Computed values

WFeAl4 (F222) by r²SCAN => magnetization M 0.33 μB/atom
SbSe7I (P-1) by HSE06 => calculated min. direct gap 1.69 eV
TlCaCl₃ (thallium calcium chloride) (Cmcm) by r2SCAN+rVV10 => density 4.22 g/cm3, energy relative to the most stable decomposition products -19 meV/atom, cohesive energy per atom 3.89 eV/atom; vs lab value: TlCaCl3 (phase not stated): density = 3.77 g/cm³
BeAl2O4 (P-3m1) by PBE0 => calculated min. direct gap 9.17 eV, density 3.69 g/cm3; vs lab value: BeAl2O4 (Pnma): band gap = 9.0 eV (approximate value), density = 3.76 g/cm³